{"compound": "cubic K₄VBr₆", "space_group": "Im3̄m, #229", "method": "r²SCAN+U", "theoretical energy band gap [eV]": 3.2}
{"compound": "rhombohedral KNbCl₆", "space_group": "R3, #146", "method": "HSE06", "theoretical energy band gap [eV]": 3.3}
{"compound": "Li2Co5F12", "space_group": "P-1", "method": "PBE", "theoretical energy band gap [eV]": 0.4}
{"compound": "cubic CaY₂O₄", "space_group": "Fd3̄m, #227", "method": "PBE", "theoretical energy band gap [eV]": 4.2}
{"compound": "AcTe2S", "space_group": "Cmcm", "method": "r²SCAN+rVV10", "theoretical energy band gap [eV]": 0.0}
{"compound": "trigonal KAg₄I₅", "space_group": "P3m1, #156", "method": "HSEsol", "theoretical energy band gap [eV]": 2.0}
{"compound": "rhombohedral Ta₃WC₃", "space_group": "R3m, #160", "method": "r2SCAN", "theoretical energy band gap [eV]": 0.0}
{"compound": "hexagonal LaIn₂", "space_group": "P6/mmm, #191", "method": "r2SCAN", "theoretical energy band gap [eV]": 0.0}
{"compound": "orthorhombic MnCo₃Ge₂", "space_group": "Immm, #71", "method": "r2SCAN", "theoretical energy band gap [eV]": 0.0}
{"compound": "orthorhombic CsKS₃", "space_group": "Cmc2₁, #36", "method": "HSE06", "theoretical energy band gap [eV]": 2.5}
{"compound": "chalcopyrite LiInTe₂", "space_group": "I4̄2d, #122", "method": "PBE", "theoretical energy band gap [eV]": 1.4, "measured": "band gap 1.5 eV (tetragonal, direct)"}
{"compound": "AgHg4O4F", "space_group": "C2/c", "method": "HSE06", "theoretical energy band gap [eV]": 0.0}